First-principles data

- LiBaSrOsO<sub>6</sub> (space group F-43m): HSE06 calculated E<sub>g</sub>^dir 0.24 eV
- InGaSe<sub>3</sub> (space group P31c): HSE06 calculated E<sub>g</sub>^dir 1.24 eV